First-principles data

| Crystal | Space group | System | Functional | Remark | Result |
|---|---|---|---|---|---|
| PdCuAl₂ | P4/mmm, no. 123 | neutral Cu-on-Pd antisite defect, supercell of 32 atoms | HSE06 | - | density of states within about 0.4 eV of the Fermi energy 0.171 states/eV per atom |
| CaPd₄Sn₂ | I4/mcm, no. 140 | Li-for-Pd substitution, 1 of 16 replaced | r²SCAN | - | density of states within about 0.4 eV of the Fermi energy 0.381 states/eV per atom |
| marcasite-type ruthenium dinitride | - | Bi-for-Ru substitution, 1 of 8 replaced | HSE06 | - | density of states within about 0.4 eV of the Fermi energy 0.215 states/eV per atom |
| MgY₃Zn₄ | R3̄m, no. 166 | Mn-for-Mg substitution, 1 of 4 replaced | HSE06 | - | density of states within about 0.4 eV of the Fermi energy 0.488 states/eV per atom; spin polarization around the Fermi energy -0.57 %; total magnetization of the cell 4.433 Bohr magnetons; highest spin moment of any atom 4.645 Bohr magnetons |
| La₃Pt₂Si₄ | C2/m, no. 12 | neutral native Si interstitial, supercell of 27 atoms | WC | - | density of states within about 0.4 eV of the Fermi energy 0.559 states/eV per atom |
| CoHfF6 | Fm-3m | Cr substituting for Co, 1 in 4 | r²SCAN | doubtful: the run may have ended in a false, metastable or unconverged electronic or spin state | density of states within about 0.4 eV of the Fermi energy 0.361 states/eV per atom; spin polarization around the Fermi energy -58.60 %; total magnetization of the cell 11.91 Bohr magnetons; highest spin moment of any atom 2.973 Bohr magnetons |
| MgInAl | I4mm, no. 107 | neutral Mg-on-Al antisite defect, supercell of 27 atoms | HSE06 | - | density of states within about 0.4 eV of the Fermi energy 0.384 states/eV per atom |
| Cs₂AgPbCl₆ | I4/m, no. 87 | neutral Ag-on-Cl antisite defect, supercell of 40 atoms | GGA-PBEsol | - | density of states within about 0.4 eV of the Fermi energy 0.153 states/eV per atom |
| Nb₆WRh | Pm3̄, no. 200 | - | MS-PBEl | - | density of states within about 0.4 eV of the Fermi energy 0.969 states/eV per atom |
| Zr₃CN | R3m, no. 160 | neutral missing Zr atom (next to 3 C and 3 N), supercell of 35 atoms | GGA-PBEsol | doubtful: the average over energy may be far from the value at the Fermi level itself, and can even change the other way | density of states within about 0.4 eV of the Fermi energy 0.558 states/eV per atom |
| TaIrCo₄ | F4̄3m, no. 216 | Rh-for-Co substitution, 1 of 16 replaced | GGA-PBEsol | - | density of states within about 0.4 eV of the Fermi energy 1.371 states/eV per atom; spin polarization around the Fermi energy -44.88 %; total magnetization of the cell 19.47 Bohr magnetons; highest spin moment of any atom 1.311 Bohr magnetons |
| Co₂B (dicobalt boride) | I4/mcm, no. 140 | In-for-Co substitution, 1 of 16 replaced | HSE06 | doubtful: the cell isn't fully relaxed | density of states within about 0.4 eV of the Fermi energy 0.212 states/eV per atom; spin polarization around the Fermi energy 0.27 %; total magnetization of the cell 24 Bohr magnetons; highest spin moment of any atom 2.042 Bohr magnetons |